Simulation summary

Sc6GaZn (space group Amm2, #38) by PET-OMAD-S (machine-learned potential) => volume 20.3 Å³/atom